Simulation summary

compound, space group, case, method, remark, result
gas-phase reaction AlMe(OH)2 → Al(OH)2 + Me, -, -, a collision-limit estimate on ωB97M(2)//PBE0-D3(BJ), not checked against measurements, log10 of an upper bound on the high-pressure rate constant in s⁻¹ (200 °C) -21.5; log10 of an upper bound on the high-pressure rate constant in s⁻¹ (300 °C) -14.7; log10 of an upper bound on the high-pressure rate constant in s⁻¹ (400 °C) -9.9
a Si dangling bond (backed by two C and one N) near the interface of nitrided SiO2 on 4H-SiC(11-20), -, "0.6 Å into the 4H-SiC from interface 2, total charge 0, reaction: Si-H + H′2 → Si-H′ + HH′", r2SCAN+rVV10, one path at one site in one model; the same calculation in HSE06 missed its lab check, forward barrier 2.04 eV; reverse barrier 2.61 eV; reaction energy (final less initial state) -0.57 eV
4H-SiC, -, "Ni atom occupying a Si lattice site (Ni_Si), 4H polytype, charge -1, spin 3/2, on the hexagonal site of Si, about C3v symmetry, nucleus: C with 3 Si at 1.85 Å and 1 Ni at 1.98 Å, 1.98 Å from the atom with the most spin, mean of 3 alike", PBEsol on HSE06 geometries, -, isotropic ¹³C hyperfine coupling a 11.5 MHz; axial ¹³C hyperfine coupling b (A∥ = a + 2b) 6.14 MHz; net spin on the atom (in its Voronoi cell) 0.240 electrons
amorphous phase of In-Ga-Zn-O with 4:2:3 cation stoichiometry, -, "O atom (bonded to 2 In and 2 Zn; 3.63 Å from the defect) at interstitial H (charge -1; as a hydroxyl; nearest metals Zn at 2.3 Å, Zn at 2.3 Å, Zn at 2.5 Å, In at 2.7 Å and In at 3.1 Å)", r²SCAN, "such values missed their lab check; a learned potential made the glass; it may ionize in a larger cell; metals trap two of the electrons, and in HSE06 such forms are almost never as stable as charge +1", quadrupole coupling C_Q of ¹⁷O -2.66 MHz; field-gradient asymmetry η 0.64
free pair of neutral zinc and tellurium atoms, -, most stable electronic state found, scalar-relativistic r2SCAN, -, highest occupied orbital energy (0.3 Å apart) -3.52 eV; highest occupied orbital energy (0.35 Å apart) -3.58 eV; highest occupied orbital energy (0.4 Å apart) -4.13 eV; highest occupied orbital energy (0.45 Å apart) -2.23 eV; highest occupied orbital energy (0.5 Å apart) -2.92 eV; highest occupied orbital energy (0.6 Å apart) -1.81 eV
W_3 cluster on the clean Ti-terminated TiN(111) surface, -, "most stable structure located, not reacted with the substrate", PBEsol, the same calculation in r2SCAN+rVV10 missed its lab check; includes a change of the slab's own moment; the slab's magnetism may be an artefact, energy per atom relative to the bulk metal 1.76 eV; binding energy per atom against free atoms (positive if bound) 7.38 eV
gas-phase reaction [GaMe2(SMe)]2 → 2 GaMe2(SMe), -, -, PBE0-D3(BJ), not checked against measurements, dissociation enthalpy at 298 K 145.2 kJ/mol; reaction entropy at 298 K and 1 bar 209 J/(mol K)
amorphous phase of In-Ga-Zn-O with 10:1:1 cation stoichiometry, -, "O atom (bonded to 3 In and 1 Zn; to 2 In and 1 Zn without the defect; 3.29 Å from the defect) at an O vacancy holding one H (charge +1; as H on metal; the missing O was bonded to 3 In and 1 Zn; nearest metals In at 2.1 Å, In at 2.2 Å, Zn at 2.4 Å, In at 2.8 Å and In at 3.4 Å)", HSE06 on r2SCAN geometries, such values missed their lab check; a learned potential made the glass, quadrupole coupling C_Q of ¹⁷O 3.33 MHz
one S atom replacing one Si atom 3.1 Å under the Si-terminated (111) face of TiSi2 in the C54 structure, -, axis convention a < b < c, BEEF-vdW on rescaled rev-vdW-DF2 geometries, the same calculation in rev-vdW-DF2 missed its lab check on pure metals; the clean surface is partly reconstructed, "substitution energy (S taken from gaseous H2S minus H2, Si returned to solid Si) 0.27 eV; segregation energy (from the like site 4.4 Å deep, negative if this site is favored) 0.01 eV"
a-InGaO (In:Ga = 1:5), -, "O atom (neighbours Ga at 1.88 Å (which has 4 O), Ga at 1.92 Å (4 O), Ga at 1.96 Å (4 O); 1.71 Å from the defect) at an O vacancy (charge +1; the missing O was bonded to 3 Ga; nearest metals Ga at 1.8 Å, Ga at 1.8 Å, Ga at 2.1 Å, Ga at 3.6 Å and Ga at 3.7 Å)", r²SCAN, a learned potential made the glass; this form is never the stable one in HSE06, net s spin on the atom (in its PAW sphere) 0.010 electrons; net p spin on the atom (in its PAW sphere) 0.040 electrons
the aqueous cleavage of the Si-N bond of Si(CH3)(OH)2-NHSiH3 (a cluster model of SiCN) by H3PO4, -, "3 further explicit waters, etchant at 1 mol/L, associative path", r2SCAN-D4/SMD//B3LYP-D4, this method missed its lab check; ωB97M-V's Si-N barriers are far below those from measured etch rates, "Gibbs energy barrier at 25 °C (largest rise from the reactants or any minimum reached first) 38.6 kJ/mol; log10 of the Eyring rate per bond in s⁻¹ (25 °C, 1 mol/L of etchant) 6.0"
a-InZnO (In:Zn = 1:3), -, "O atom (bonded to 1 In and 3 Zn; 2.84 Å from the defect) at an O vacancy holding one H (charge +1; as H on metal; the missing O was bonded to 1 In and 3 Zn; nearest metals Zn at 1.7 Å, In at 2.1 Å, Zn at 2.2 Å, Zn at 2.5 Å and Zn at 3.1 Å)", HSE06 on r2SCAN geometries, such values missed their lab check; a learned potential made the glass, quadrupole coupling C_Q of ¹⁷O 3.02 MHz
gas-phase dissociative ionization e⁻ + AlMeF2 → AlMeF + F⁺ + 2 e⁻, -, -, r2SCAN-D4//ωB97X-D3(BJ), not checked against measurements, thermochemical threshold energy at 0 K 24.19 eV
initially clean bixbyite In2O3(111) after adsorption of 5.1 HF/nm², -, "reaction HF(g) → HF(surface, split or whole), 1.78 nm^2 surface supercell", RPBE//r2SCAN+rVV10, "not checked against measurements; a rebuilt layer, which a real surface needn't reach", mean reaction energy (from zero up to this coverage) -0.88 eV; mean reaction energy (from 3.4 per nm² up to this coverage) -0.57 eV
the gas-phase dissociative electron attachment e⁻ + MoCl4(OEt) → MoCl3(OEt) + Cl⁻, -, -, B2GP-PLYP-D3(BJ)//ωB97X-D3(BJ), not checked against measurements, thermochemical threshold energy at 0 K -0.95 eV
decomposition of surface-bound HCOOH to surface-bound CHOH and oxygen adatom on Ir(111), -, -, optB88-vdW//rev-vdW-DF2, the same calculation in rev-vdW-DF2 missed its lab check, activation barrier from the adsorbed reactant 0.92 eV; energy of the transition state relative to the gas-phase reactant 0.17 eV
amorphous HfO2 with 6.7 OH per nm², -, "reaction [C6H13S]* + HfCl4 → Cl* + [C6H13S]HfCl3 at a full inhibitor layer of hexanethiol (bound by HexSH + OH* → C6H13S* + H2O; 4.2 per nm²), less one molecule per cell,, 1.19 nm² cell", optB88-vdW//r2SCAN+rVV10, "not checked against measurements; a lower path may exist; from a constrained structure, not a true saddle; one patch of a glass that a learned potential made; the products lie above the transition state; the top may be a constrained point on the way into the layer", transition-state energy (relative to the separated reactants) -0.68 eV
gaseous Co(CO)2(NO)(SMe2), -, -, PBE0-D3(BJ), -, dipole moment 4.45 D; HOMO energy -6.14 eV; calculated HOMO-LUMO gap 4.74 eV; zero-point energy 266.7 kJ/mol; standard entropy at 298 K 488 J/(mol K); harmonic wavenumber of the strongest infrared band 2095 cm-1
2H-AlN, -, "Ni atom occupying an Al lattice site (Ni_Al), dopant-favourable growth limit, (Δμ_Ni, Δμ_Al) = (0, -2.23) eV with respect to the elements", r2SCAN with HSE06 band edges, an unsure finite-size correction; not checked against measurements, formation energy with Fermi level at valence band top (charge -3) 16.20 eV
alpha-Al2O3, -, "complex of a F atom occupying an O lattice site and an Al vacancy (F_O–V_Al), charge -2, atom: Al with 5 O at 1.84 to 1.93 Å and 1 F at 2.09 Å, 2.1 Å from the defect", HSE06 ΔSCF on r2SCAN geometries, "such values missed their lab check, which had only other elements", core-level Al 2p binding-energy shift (relative to the perfect crystal) -0.72 eV
free pair of neutral krypton and xenon atoms, -, "collision: head-on, energy: CM frame, electronic state: lowest found", scalar-relativistic ωB97M-V, the same calculation in r2SCAN missed its lab check on noble gases' repulsion below 80 eV, distance of closest approach (at 1 eV) 2.830 Å; distance of closest approach (at 3 eV) 2.484 Å; distance of closest approach (at 10 eV) 2.073 Å; distance of closest approach (at 30 eV) 1.673 Å; distance of closest approach (at 100 eV) 1.276 Å; distance of closest approach (at 300 eV) 0.962 Å
wurtzite GaN with Mg on 16.7% of the cation sites and Zr on 16.7% of the cation sites, -, "stress-free, one quasi-random Ga32Mg8Zr8N48 cell, lowest unconstrained path found for polarization reversal in 48 formula units", LDA, not checked against measurements, switching barrier 89.1 meV per formula unit
MoSi2, I4/mmm, "free-standing 1.06 nm diameter [100] nanowire, 21 atoms per repeat, as Mo7Si14, 300 K, current along the wire", RPBE on rescaled r2SCAN geometries, "not checked against measurements; functionals differ widely on its moments; its moments gain little, and may vanish with more k-points", ballistic conductance 5.65 G₀; ballistic conductance per cross-sectional area 0.491 ×10¹⁵ S/m²; ratio to the bulk's ballistic conductance per area 4.40; ratio to the bulk's conductivity (at the same constant relaxation time) 2.63; share of the ballistic conductance in the majority spin channel 46 %
polar Pca2₁ ZrO2 containing Er on 6.25% of cation sites together with compensating O-site vacancies on 1.56% of O sites, -, "(111) film, 0% biaxial strain, Zr30Er2O63 SQS cell, single domain, axis 1 = long axis, axis 3 ∥ P (fluorite reference)", r2SCAN+rVV10, not checked against measurements, piezoelectric constant e33 -1.43 C/m²; piezoelectric constant e31 -1.21 C/m²; piezoelectric constant e32 -1.75 C/m²; piezoelectric constant e15 -0.16 C/m²; piezoelectric constant e24 0.72 C/m²